Computed values

DFT (PBEsol) predicts that the (001) surface of Cr1 Rh2 (I4$_{1}$/amd) (16.9 Å thin film) has a net magnetic moment μ of 0.52 μB per atom.

DFT (PBEsol) gives a neutral zirconium antisite on the indium site (ZrIn) (next to 6 In, 4 Ti and 2 Zr) in In5 Ti2 Zr1 (I4/mmm) (32-atom supercell, referenced to the pure elements) a defect formation energy of 0.44 eV.

r2SCAN meta-GGA gives a neutral missing gallium atom (VGa) (site 2 of 5) in Al3 As6 Ga5 P2 (Pm) (32-atom supercell, referenced to the pure elements) (remark: doubtful) a defect formation energy of 3.79 eV.

PET-OMAD-S (machine-learned potential) gives Se5 Te1 Zn6 (P31m) a compression modulus of 59 GPa.

HSE06 hybrid DFT gives the (110) surface of Ru3 Ta5 (P4/mmm) (11.2 Å thin film) a density of states N(E) averaged over approximately E$_{F}$ ± 0.2 eV of 0.522 states/eV per atom.

HSE06 hybrid DFT gives the (001) surface of Sn1 Ti1 V1 (I4/mmm) (14.3 Å thin film) a WF of 4.13 eV.

DFT (PBEsol) gives P substituting for S in Cd4MnS4Se (I-4) (8.33% P) a total spin magnetic moment of the cell of 14 μ_B and a max. atomic spin moment m$_{s}$ of 4.085 μ_B.

DFT (PBEsol) gives Co1 Fe6 Si1 (P4/mmm) a max. atomic spin moment m$_{s}$ of 2.431 μ_B.

r2SCAN meta-GGA gives a neutral aluminum antisite on the niobium site (AlNb) in Al3 Cu3 Nb1 Ta1 (P4mm) (cell size N$_{atoms}$ = 32) an average outward movement of the atoms coordinating the defect site of -0.023 Å and a maximum change in position of a host atom of 0.092 Å.

r2SCAN meta-GGA gives the (100) surface of Ag2 Ge1 Mg1 Se4 (I$\bar{4}$) (14.8 Å thin film) a specific surface energy of 0.50 J/m2.

r2SCAN meta-GGA gives a neutral missing silver atom (VAg) (site 1 of 2) in Ag2 Ca1 Se4 Te1 (Imma) (32-atom supercell, referenced to the pure elements) a defect formation energy of 0.59 eV.

WC predicts that BaCaCoN2 (C2/m) has a calculated electronic band gap of 0.00 eV.

HSE06 hybrid DFT gives substitutional germanium on the silicon site (GeSi) (6-fold site) in Hf2 Ni12 Si7 (P$\bar{3}$) (substituted fraction x = 1/14) a density of states N(E) averaged over approximately E$_{F}$ ± 0.4 eV of 0.349 states/eV per atom.

r2SCAN meta-GGA gives the (110) surface of rocksalt radium oxide (4.0 Å thin film) an electron affinity (EA) of 1.02 eV.

EAM (force field) gives the (110) surface of Mo3 Ti5 (P4/mmm) (9.0 Å thin film) a specific surface energy of 1.61 J/m2.

HSE06 hybrid DFT predicts that As2 Ga1 In5 P4 (Cm) has a unit-cell parameter a of 21.64 Å, a unit-cell parameter b of 4.170 Å, a cell length c of 7.224 Å, a calculated density of 4.955 g/cc, an average nearest-neighbor distance ⟨d$_{NN}$⟩ of 2.506 Å and an angle between the a and c axes of the conventional cell of 109.4 degrees.

HSE06 hybrid DFT gives substitutional indium on the zinc site (InZn) in Ca3 Mn1 O6 Zn1 (R$\bar{3}$c) (substituted fraction x = 1/4) (remark: not the ground state; doubtful) a calculated largest energy gap near the Fermi level of 1.211 eV.

DFT (PBEsol) gives the (110) surface of Cu1 Ir2 Sc3 (P4/mmm) (4.4 Å thin film) a specific surface energy of 1.56 J/m2.

r2SCAN meta-GGA gives substitutional cadmium on the lithium site (CdLi) in Cs1 H6 Li2 N3 (Cmcm) (with 12.5% cadmium) a unit-cell parameter a of 8.843 Å, a unit-cell parameter b of 11.49 Å, a cell length c of 5.509 Å, an average distance from the dopant site to its 6 nearest neighbors of 2.435 Å and a relative change in mean atomic volume of 8.117 %.

DFT-LDA gives the (11$\bar{2}$0) surface of C1 S1 V2 (R$\bar{3}$m) (6.1 Å thin film) (remark: doubtful: it includes the strain energy of another functional's geometry) a specific surface energy of 2.62 J/m2.

HSE06 hybrid DFT gives substitutional cobalt on the nickel site (CoNi) in In5 Ni2 Zr1 (C2/m) (substituted fraction x = 1/8) a density of states N(E) averaged over approximately E$_{F}$ ± 0.4 eV of 0.299 states/eV per atom.

GW (G0W0 from PBEsol) predicts that a sheet of S7 Se1 Sn2 Zr2 (Pm) (1-layer) has a calculated E$_{g}$^dir of 1.640 eV.

r2SCAN+rVV10+SOC gives Mo2 Ni3 Ru3 (P$\bar{6}$m2) a density of states N(E) averaged over approximately E$_{F}$ ± 0.4 eV of 0.789 states/eV per atom.

BLYP gives the (001) surface of WPt12 (Im-3) (3.7 Å film) a WF of 5.02 eV.